Simulation summary

At the r²SCAN level, Al at the Σ9 (221)[1-10] symmetric tilt grain boundary in bcc Mo (most stable interstitial site, one solute atom per 0.89 nm²) (remark: this method missed its lab check) shows a solute segregation energy, referenced to a substitutional site in bulk Mo (negative values favour segregation) of -0.15 eV.